Ag2CdSiS4 (I-42m) was studied in r2SCAN+SOC, where its mean electron effective mass equals 0.21 electron masses.
Within r2SCAN, Mg5SSeTe3 (R3m) is found to have a mean electron effective mass of 0.24 electron masses.
Within PBEsol, Sc2CuAgSn2S6 (Cm) is found to have a mean electron effective mass of 0.41 electron masses.
Mg3HgS2Se2 (Pmm2) was studied in r2SCAN, where its mean electron effective mass equals 0.23 electron masses.
Pt4SnSi3S4 (P1) was studied in r2SCAN, where its mean electron effective mass equals 0.26 electron masses.
YAgS2 (C2) was studied in EV93, where its mean electron effective mass equals 0.55 electron masses.
Within PBEsol, MgCd4SeTe4 (Imm2) is found to have a mean electron effective mass of 0.08 electron masses.
Sb3InSe2S2Te2 (Cm) was studied in r2SCAN+D3(BJ) (remark: doubtful), where its mean electron effective mass equals 0.20 electron masses.
Within BLYP, In4GaAl3P8 (P-4m2) is found to have a mean electron effective mass of 0.09 electron masses.
Within TASK, Ba3SrH4N4 (Imm2) (remark: doubtful) is found to have a mean electron effective mass of 0.57 electron masses.
Within PBEsol, Li2MgGeSeS3 (P1) (remark: doubtful) is found to have a mean electron effective mass of 0.71 electron masses.
Within revTPSS, CaMgTi2O6 (R3) is found to have a mean electron effective mass of 3.56 electron masses.